Computed values

NH₃* on F-precovered Ru(0001), 11.8 F nm⁻² (slab cell with a surface area of 1.02 nm²) was studied in r2SCAN+rVV10//rev-vdW-DF2 (remark: the same calculation in rev-vdW-DF2 missed its lab check on clean surfaces), where its adsorption energy E_ads (negative = bound) equals -2.21 eV and its E_ads − E_ads(clean surface), positive if weaker equals -0.91 eV.
Within HSE06 + transition-state theory with a kT/h prefactor, a Si dangling bond (backed by two Si and one Ge, a centre of the Pb family) near the interface of SiO₂ on Si₀.₅Ge₀.₅(001) pseudomorphic to Si (0.9 Å into the Si0.5Ge0.5 from interface 1, total charge 0, reaction: Si• + HCl → Si-Cl + H) (remark: one path at one site in one model; a route with other bond changes is lower; the released atom ends up bonded, not free; not checked against measurements) is found to have a log10 of the ZPE-corrected forward rate constant in s⁻¹ at 125 °C of 5.8 and a log10 of the ZPE-corrected forward rate constant in s⁻¹ at 400 °C of 9.0.
the reaction Rh(acac)(cod)* → Rh(acac)* + cod* on Rh(111) precovered with 11.4 Al per nm² (1.57 nm² cell, acac: acetylacetonate, cod: 1,5-cyclooctadiene) was studied in harmonic transition-state theory on rev-vdW-DF2 (remark: this method missed its lab check on clean surfaces' barriers; a bond is so stretched that an adsorbate may be little more than its pieces; the layer has a lower arrangement that the search missed; the barrier may be far too high, as the path may not begin at the reactant's lowest pose; the saddle has no imaginary mode on a rigid slab; the surface itself rearranges; the search may have missed a lower arrangement of the layer; may be too fast, as any rise to the separated fragments isn't counted), where its log10(k1/s⁻¹), forward step, T = 200 °C equals 1.2, its log10(k1/s⁻¹), forward step, T = 300 °C equals 3.5 and its log10(k1/s⁻¹), forward step, T = 400 °C equals 5.1.
A Ti atom (bonded to 4 I, and to 2 Si and 2 Ti of the surface) of intact adsorbed TiI4 on clean C54 TiSi₂(001) surface (adsorbed at a surface density of 0.64 × 10¹⁴ per cm²) was studied in RPBE ΔSCF on r2SCAN+rVV10 geometries (remark: its lab check passed, but had no case like this; the thin slab distorts; the surface is metastable, as it has a lower form; partly dissociated, with a bond stretched by over 18%; less sure for a transition metal in a compound), where its ΔBE(Ti 2p3/2) vs. the substrate peak equals 0.89 eV.
A Ti atom (bonded to 3 N at 2.05 to 2.09 Å and 3 O at 2.13 to 2.18 Å; bonded to the added O; in the electrode's outer plane that the polarization points towards) at interstitial O (1.2 Å outside the electrode's outer plane that the polarization points towards) in a stack of o-phase Hf₀.₅Zr₀.₅O₂ MIM stack (TiN(111) electrodes, O excess of 5.6 atoms nm⁻²) was studied in r2SCAN ΔSCF (remark: atoms' shifts narrowly missed their lab check; one small model of the interface; the oxide has a head-to-head domain wall; includes a wider rearrangement of the stack; atoms move off their sites), where its Ti 2p3/2 CEBE (zero at EF, scale calibrated to one measured line) equals 454.89 eV and its Ti 2p core-level shift relative to the mean binding energy inside the defect-free electrode equals -0.26 eV.
The Cu–vacancy pair moving on the Zn sublattice in zinc blende ZnS (space group F4̄3m) (path: the lowest for long-range travel, charge -2) was studied in DFT-r2SCAN (remark: not checked against measurements), where its lowest principal value of the elastic dipole difference, saddle point minus orientation-averaged ground state (positive = expansive) equals -3.5 eV, its intermediate principal component of the activation elastic dipole, saddle point minus orientation-averaged ground state (positive if it expands the crystal) equals -3.0 eV and its maximum eigenvalue of the elastic dipole difference P_saddle − ⟨Pgs⟩, with ⟨ ⟩ the average over orientations (positive = expansive) equals 1.8 eV.
Co diffusion by exchange with a vacancy in OsAl (space group Pm3̄m) (substitutional on the Al site, paired with V_Al) was studied in PBEsol on r2SCAN geometries (remark: the same calculation in r2SCAN missed its lab check; an upper bound), where its extrinsic diffusion activation energy (fixed vacancy concentration) equals 3.74 eV.
Within G0W0@r2SCAN + r2SCAN relaxation energies, Pt at the Al position in InAl₃P₄ (space group P4̄3m) (chemically ordered alloy) (remark: spin-orbit coupling matters here, and is left out; less sure for a partly filled d or f shell; the host's gap may be too narrow; not converged with the cell's size; not checked against measurements) is found to have a transition level ε(+/0) measured from the VBM of 0.80 eV, a transition level ε(0/−) measured from the VBM of 1.42 eV and a transition level ε(−/2−) measured from the VBM of 2.13 eV.
the exchange reaction SiH₂(CH₃)(N(CH₃)₂) (g) + Al(CH₃)₃ (g) → SiH(CH₃)₂(N(CH₃)₂) (g) + AlH(CH₃)₂ (g) was studied in ωB97X-D3(BJ), where its length of the first reactant's silicon–hydrogen bond undergoing reaction equals 1.49 Å, its Si-H Mayer BO (reacting bond, reactant 1) equals 0.95, its Hirshfeld atomic charge on silicon in reactant 1 equals 0.36 e, its bond distance d(Al–C) (reactant 2, reacting bond) equals 1.96 Å, its Mayer bond order of the second reactant's reacting aluminum–carbon bond equals 1.05 and its Al Hirshfeld charge (reactant 2) equals 0.59 e.
Within DFT-PBEsol, the band of the Si-H stretch of SiH bonded to Ge and two Si (one mode per cell) at the reacting site after the step PH3(g) → PH2* + H* (at two bonded surface atoms (bare Ge and bare Ge)) on Si(110) surface with all other sites capped by H (1.3 nm² per periodic cell) (remark: not checked against measurements; the product may have lower forms; rough, from few k-points) is found to have an infrared intensity per cell, sum of the two in-plane polarizations of 88 km/mol.
Within r2SCAN on r2SCAN+rVV10 geometries, a Cl atom (bonded to W, and to Ir of the surface; Cl-W 2.40 Å, Cl-surface Ir 2.40 Å; one of 2 alike) of intact adsorbed WCl5 on clean Ir(111) (adsorbed at a surface density of 0.98 × 10¹⁴ per cm²) is found to have an initial-state Bader charge of Cl (no core hole) of -0.41 e, a Bader charge of Cl with the core hole (hole charge included) of 0.01 e and a screening electrons gained by the adsorbate with the core hole (Bader count, which overstates charge transfer) of 0.75.
Within DFT-HSE06, an N vacancy with added 2 H near the interface of Al2SiO5 on GaN(0001) (1.5 Å into the GaN from interface 1, the Ga face, (0001), of GaN against Al2SiO5) (remark: one site in one model; its depth differs with its charge) is found to have a spin-only total magnetic moment of the supercell, charge state -1 of 0.00 μB.
Within DFT-r2SCAN, a pair made of the O interstitial and a Ta vacancy in ditantalum silicide (space group I4/mcm) (remark: not checked against measurements) is found to have a ΔEf relative to the most stable O site (Ta-rich limit set by E_f = 0 for a native defect) of 3.92 eV, a ΔEf relative to the most stable O site (Si-rich limit set by E_f = 0 for a native defect) of 0.97 eV and a formation energy relative to the most stable O site, at the midpoint of the chemical potential range of 2.03 eV.
Within r2SCAN+rVV10, CH₄ on a fluorinated bixbyite In₂O₃(111) slab with 10.1 surface F per nm² (intact molecule, surface coverage 0.56 nm^-2) (remark: one of several forms of this termination) is found to have a distortion energy of the surface on adsorption of 0.04 eV, an E_def(adsorbate) of 0.02 eV, an interaction energy of the deformed adsorbate and surface of -0.37 eV, an E_ads,nl (nonlocal dispersion part of the adsorption energy) of -0.15 eV, a ΔZPE of adsorption of 0.05 eV and a highest normal-mode wavenumber of the adsorbate in the harmonic approximation of 3153 1/cm.
Sb at the C position in 3C-silicon carbide (space group F4̄3m) (q = +1) was studied in HSE06 (partly with r2SCAN force constants) + T-matrix (remark: not checked against measurements; the defect's scattering is probably a little low; a charged defect's resonance can depend on the cell's size), where its lowest phonon scattering resonance frequency (sharp or broad) from phase-shift analysis equals 4.1 THz.
An O atom (neighbours Ga at 1.79 Å (which has 4 O), Ga at 1.83 Å (4 O), Zn at 2.12 Å (5 O)) in amorphous Ga-Zn oxide (Ga:Zn = 1:5) (defect-free, quenched sample 5, 1 eV broadening, energy scale calibrated to ZnO's measured peak) was studied in r2SCAN with a full core hole (remark: not checked against measurements; a learned potential made the glass), where its O K-edge σ_abs at peak 1 of 3 equals 0.99 Mb, its σ_peak (O K-edge, 2nd of 3 peaks) equals 0.90 Mb and its O K-edge XANES peak cross-section (peak 3 of 3) equals 0.45 Mb.
An In atom (bonded to 5 O; 3.92 Å from the defect) at an O vacancy (charge +2; the missing O was bonded to 3 In; nearest metals In at 2.0 Å, In at 2.0 Å, In at 2.2 Å, In at 3.4 Å and In at 3.4 Å) in In-Zn-O in the amorphous phase (In:Zn at. ratio 2:1) was studied in DFT-r2SCAN (remark: not checked against measurements; a learned potential made the glass; without the cell's charged background, about 0.2 eV higher per unit of positive charge; with the core hole its sign may differ), where its initial-state contribution to the In 1s binding energy shift from the average over In atoms in the defect-free film equals 0.16 eV and its In 1s binding energy shift in the initial-state approximation, relative to the same atom without the defect equals -0.11 eV.
Within PBEsol on rescaled r2SCAN geometries, the I interstitial in trinickel aluminide (space group Pm3̄m) (I_Al plus the kicked-out Al atom, p_I2 = 1 bar, competing compounds not considered) (remark: not checked against measurements; run without spin, though r2SCAN would give the crystal moments; the lowest interstitial has a host atom off its site, which may take a high barrier to reach; in the undisturbed crystal it would dissolve less, bind to vacancies much more strongly and perhaps move faster; the small cell strains the interstitial, raising its energy) is found to have a log10 of the iodine solubility (atoms per host atom) at 100 °C of -82.3, a log10 of the iodine solubility (atoms per host atom) at 400 °C of -47.2 and a log10 of the iodine solubility (atoms per host atom) at 800 °C of -30.8.
Within ωB97M-V/C-PCM//B3LYP-D4, the aqueous cleavage of the Si-O bond of Si(OH)3-OB(OH)2 (a cluster model of borosilicate glass) by HF2⁻ with NH4⁺ (3 further explicit waters, etchant at 1 mol/L, its parts already together, associative path) (remark: this method missed its lab check; the change with temperature is unreliable) is found to have a lg(k/s⁻¹) per bond from Eyring theory at 80 °C and c(preassociated etchant) = 1 mol/L of 5.2.
An O atom (bonded to 1 In, 1 Ga and 2 Zn; 3.39 Å from the defect) at an O vacancy holding two H (charge +2; as one H on metal and a hydroxyl; the missing O was bonded to 1 Ga and 3 Zn; nearest metals Zn at 1.9 Å, Zn at 2.0 Å, Zn at 2.3 Å, Ga at 3.1 Å and Zn at 3.4 Å) in amorphous 2:1:3 indium-gallium-zinc oxide was studied in HSE06 on r2SCAN geometries (remark: such values missed their lab check; a learned potential made the glass), where its C_Q(¹⁷O) equals 1.93 MHz.
The band of the O-H stretch of weakly hydrogen-bonded OH bonded to Al and Mo (one mode per cell) at the reacting site after the step O-H* + MoO2Cl2 → O-MoO2Cl* + HCl on AlN(101̄0) passivated with one OH group on every outermost Al and one H atom on every outermost N (0.9 nm² per periodic cell) was studied in r2SCAN+rVV10 (remark: the product may have lower forms), where its mean bond distance of the stretching bonds equals 0.968 Å, its Cartesian harmonic force constant k coupling the two atoms along their bond equals 46.7 eV/Å² and its H···O hydrogen bond distance equals 2.31 Å.
The ligand transfer F* + Hacac → acac* + HF, which hands acac to the added Ga atom (originally bonded to 6 F) on GaF₃(011̄2) plus one GaF₃ unit (2.01 nm² slab cell) was studied in transition-state theory on rev-vdW-DF2//r2SCAN+rVV10 (remark: r2SCAN+rVV10 missed its lab check on barriers; a bond has opened before the start, over an unknown barrier; a higher saddle may lie on the way; the barrier may be largely the molecule's release from another site; the products lie above the transition state), where its log10 of the rate constant (s⁻¹) from the adsorbed state at 150 °C equals -1.4, its log10 of the rate constant (s⁻¹) from the adsorbed state at 250 °C equals 1.3 and its log10 of the rate constant (s⁻¹) from the adsorbed state at 350 °C equals 3.1.
Within DFT-PBEsol, Th interface diffusion at the Ir(111) ∥ α-Al₂O₃(0001) CSL interface (Al-terminated) (near-coincidence 3:1 cell, rotated through 30°, Al₂O₃ layer under -1.1% and -1.1% in-plane strain) (remark: the same calculation in r2SCAN missed its lab check; an idealized interface; the cell's two interfaces act on each other across the thin layer) is found to have a substitutional thorium energy relative to the most stable thorium state there of 0.67 eV and an energy of the Th_Ir–V_Ir pair relative to the most stable Th state there of 0.00 eV.
A Si atom (bonded to 1 H at 1.48 Å and 3 Si at 2.31 to 2.33 Å; bonded to the added H; 2.1 Å into the Si from the interface) at a Si vacancy with added 3 H (charge +1; 3.3 Å into the Si from the interface) in a stack of structural model 3 of SiO₂ on (001)-oriented Si was studied in HSE06 ΔSCF (remark: atoms' shifts narrowly missed their lab check; one small model of the interface; the frozen core made Si's shifts 12% too large in test molecules), where its Si 2p core-level shift relative to the same atom in the defect-free structure equals 0.25 eV.